Simulation summary

## Pb2CsI5 (I4/mcm, No. 140)
r2SCAN+rVV10 (on a learned potential's structures, which DFT didn't relax again where its forces were small, with any size correction from that potential's own relaxations) results
activation energy for iodine migration by the vacancy mechanism along the most favourable path: 0.407 eV

## PbLiI3 (R-3, No. 148), ion: I, by: vacancy, directions: 1
r2SCAN+rVV10 (on a learned potential's structures, which DFT didn't relax again where its forces were small, with any size correction from that potential's own relaxations) results
activation energy for iodine migration by the vacancy mechanism along the most favourable path: 0.41 eV